First-principles data

Crystal; Space group; Theory; Remark; Excess enthalpy over a mechanical mixture of I-42d CuGaTe2 and I-42d CuGaS2 [meV atom⁻¹]
ordered CuGaTe1.5S0.5; C2, No. 5; WC; doubtful: it includes the strain energy of another functional's geometry; 23.49
ordered CuGaTe0.5S1.5; C2, No. 5; WC; doubtful: it includes the strain energy of another functional's geometry; 32.99